Calculated properties

Compound & Symmetry & Method & Remark & Calculated smallest direct gap [eV] \\
\hline
MgB2C2 & Pnnm & revTPSS & - & 1.787 \\
FrCs3Cl4 & Cmmm & GGA-PBEsol & - & 4.674 \\
intermetallic Sc4Pd3PtBi4 & P-43m, cubic & r²SCAN & doubtful: the gap is so narrow that the bands may be crossed or inverted & 0.035 \\
AlRbSbH & R3m, rhombohedral & HSE & - & 2.483 \\